formula  case  theory  remark  mean O K-edge leading-edge position at 0.25 Mb for the 11 sites with 1 In and 2 Zn in the first coordination shell (1 eV broadening, calibrated to the experimental ZnO peak position) [eV]  intensity-weighted mean energy of O K-edge absorption in the 528–548 eV range, averaged over 61 sites, with spectra broadened by 1 eV and calibrated to the measured peak of ZnO [eV]  normalized first moment of the O K-edge XAS over 528–548 eV (1 eV broadening, energy axis aligned to the experimental ZnO peak, lowest of 61 sites) [eV]  spectral centre of mass of the O K-edge absorption (528 to 548 eV, 1 eV smearing, calibrated using the measured peak of ZnO, maximum among 61 sites) [eV]  1σ spread of the O K-edge absorption centroid over 61 sites [eV]  O K-edge XANES centroid over 528–548 eV, mean of the 4 sites coordinated to 1 Ga and 1 Zn, with 1 eV broadening and energies calibrated to the measured ZnO peak [eV]
glassy InGaZnO4  hydroxyl's O at interstitial H (charge +1)  r2SCAN with a full core hole  such values missed their lab check; a learned potential made the glass; some sites aren't minima in HSE06; some sites include a lasting rearrangement of the glass  533.68  539.42  538.96  540.09  0.24  539.35